First-principles data

We ran HSE12 on Co2Zr2HfSc2 in P1, no. 1 (remark: doubtful: it includes the strain energy of another functional's geometry) and found that its mixing energy relative to Sc2Zr3Co2 and Sc2Hf3Co2 in the C2/m structure is 0.773 meV atom⁻¹.